Crystal, Space group, Functional, Remark, "E_mix (ref. RhP2 and IrP2, both P21/c) [meV atom⁻¹]"
Ir3RhP8, P1, WC, doubtful: it includes the strain energy of another functional's geometry, -0.592